| Crystal | Symmetry | Case | Method | Remark | Result | experiment |
|---|---|---|---|---|---|---|
| tetragonal KLaNb2O6 | P4/mmm, #123 | - | SevenNet-l3i5 (machine-learned potential) | - | shear modulus (Hill average) 66.38 GPa; Young's modulus (Hill average) 175.8 GPa; Poisson's ratio (Hill average) 0.325; longitudinal speed of sound in a polycrystal 6.754 km/s; transverse speed of sound in a polycrystal 3.442 km/s; elastic Debye temperature 480.7 K | - |
| hexagonal IrCu | P-6m2, #187 | - | PET-OMat-S (machine-learned potential) | - | shear modulus (Hill average) 79.85 GPa; Young's modulus (Hill average) 213.9 GPa; elastic constant C11 400.4 GPa; elastic constant C12 192.5 GPa; elastic constant C13 124.1 GPa; elastic constant C33 337.2 GPa | - |
| trigonal ordered Zn0.5Hg0.5Se0.5Te0.5 | P3m1, #156 | - | DFT (r2SCAN) | doubtful | shear modulus (Hill average) 15.94 GPa; Young's modulus (Hill average) 43.00 GPa; elastic constant C11 63.80 GPa; elastic constant C12 39.08 GPa; elastic constant C13 32.28 GPa; elastic constant C33 95.57 GPa | - |
| YSc4N5 | C2/m | - | PET-OMat-S (machine-learned potential) | - | shear modulus (Hill average) 139.1 GPa; Young's modulus (Hill average) 332.4 GPa; Poisson's ratio (Hill average) 0.195; longitudinal speed of sound in a polycrystal 8.921 km/s; transverse speed of sound in a polycrystal 5.489 km/s; elastic Debye temperature 783.6 K | - |
| Bi2O2Se | I4/mmm | - | DFT (PBE) | - | shear modulus (Hill average) 25.24 GPa; Young's modulus (Hill average) 68.24 GPa; elastic constant C11 148.4 GPa; elastic constant C12 67.56 GPa; elastic constant C13 39.75 GPa | Young's modulus = 59.9 GPa |
| orthorhombic Mg2PbSnS4 | Cmmm, #65 | - | PET-OMAD-S (machine-learned potential) | - | shear modulus (Hill average) 28.28 GPa; Young's modulus (Hill average) 73.87 GPa; Poisson's ratio (Hill average) 0.306; longitudinal speed of sound in a polycrystal 4.569 km/s; transverse speed of sound in a polycrystal 2.416 km/s; elastic Debye temperature 289.0 K | - |
| tetragonal ordered InAs0.25Sb0.75 | P-4m2, #115 | - | DFT (r2SCAN) | - | shear modulus (Hill average) 23.40 GPa; Young's modulus (Hill average) 60.86 GPa; elastic constant C11 89.20 GPa; elastic constant C12 28.00 GPa; elastic constant C13 39.28 GPa; elastic constant C33 66.85 GPa | - |
| cuprite Cu2O | - | - | DFT (PBEsol) | - | shear modulus (Hill average) 4.38 GPa; Young's modulus (Hill average) 13.01 GPa; elastic constant C11 144.8 GPa; elastic constant C12 128.4 GPa; elastic constant C44 2.81 GPa | shear modulus = 10.35 GPa (Cu2O type, Hill average from single-crystal elastic constants, ultrasonic pulse), Young's modulus = 30.12 GPa (cuprite), C11 = 121 GPa, C12 = 108.6 GPa (cuprite, 293 K), C44 = 13.6 GPa (cuprite, 293 K) |
| trigonal Ta6CN2 | P-31m, #162 | P-31m ordering, 33% unlike pairs | PET-OMat-S (machine-learned potential) | - | shear modulus (Hill average) 123.4 GPa; Young's modulus (Hill average) 322.6 GPa; highest zone-centre vibration of the computed cell 664.9 cm⁻¹; energy relative to the P312 order 11.19 meV/atom; Poisson's ratio (Hill average) 0.307; longitudinal speed of sound in a polycrystal 5.396 km/s | - |
| monoclinic ordered InP0.2As0.4Sb0.4 | Cm, #8 | - | PET-OMat-S (machine-learned potential) | - | shear modulus (Hill average) 23.28 GPa; Young's modulus (Hill average) 59.39 GPa | - |
| orthorhombic BiNbO4 | Cmmm, #65 | - | SevenNet-0 (machine-learned potential) | - | shear modulus (Hill average) 52.67 GPa; Young's modulus (Hill average) 141.7 GPa | - |
| A15 Mo3Si | - | - | PET-OMat-S (machine-learned potential) | - | shear modulus (Hill average) 133.7 GPa; Young's modulus (Hill average) 338.8 GPa; elastic constant C11 483.0 GPa; elastic constant C12 122.3 GPa; elastic constant C44 109.2 GPa; Poisson's ratio (Hill average) 0.267 | Young's modulus = 294.2 GPa (293 K), C11 = 505 GPa (single crystal, nanoindentation), C44 = 130 GPa (single crystal, nanoindentation) |
| β-MoSi2 | P6_222, #180 | - | WC | - | shear modulus (Hill average) 156.2 GPa; Young's modulus (Hill average) 376.3 GPa; elastic constant C11 425.6 GPa; elastic constant C12 76.09 GPa; elastic constant C13 120.7 GPa; elastic constant C33 430.6 GPa | MoSi2 (I4/mmm): Young's modulus = 406.9 GPa (ceramic, sintered, about 5% porosity); MoSi2 (tetragonal, I4/mmm): shear modulus = 166.5 GPa (sample density 6.041 g/cm3, about 97% dense) |
| rhombohedral ordered CdSe0.5Te0.5 | R3m, #160 | - | MACE-MPA-0 (machine-learned potential) | - | shear modulus (Hill average) 12.93 GPa; Young's modulus (Hill average) 34.68 GPa; energy relative to the P3m1 structure 1.02 meV/atom; Poisson's ratio (Hill average) 0.341; longitudinal speed of sound in a polycrystal 3.162 km/s; transverse speed of sound in a polycrystal 1.553 km/s | - |
| tetragonal HfSiSe | P4/nmm, #129 | - | PET-MAD-S 1.6+D3(BJ) (machine-learned potential) | - | shear modulus (Hill average) 73.57 GPa; Young's modulus (Hill average) 177.7 GPa; elastic constant C11 227.9 GPa; elastic constant C12 71.13 GPa; elastic constant C13 72.38 GPa; elastic constant C33 100.5 GPa | - |
| ReO3-type WO3 | - | - | TPSS | - | shear modulus (Hill average) 128.7 GPa; Young's modulus (Hill average) 328.1 GPa; elastic constant C11 636.9 GPa; elastic constant C12 46.34 GPa; elastic constant C44 68.08 GPa | - |